First-principles data

[rSCAN] ScAl5N6 (P-4m2, #115), neutral missing nitrogen atom (VN) (site 2 of 3), 48-atom cell (remark: doubtful: the moment doesn't fit the electron count, so bands are partly filled on this k-mesh): net spin magnetization integrated over the cell = 0.556 μ_B, largest local magnetic moment (spin contribution) = 0.051 μ_B
[DFT (r2SCAN)] Cs2PtH4 (P4_2/mnm, #136), neutral missing cesium atom (VCs), 28-atom cell: net spin magnetization integrated over the cell = 0.999 μ_B, largest local magnetic moment (spin contribution) = 0.213 μ_B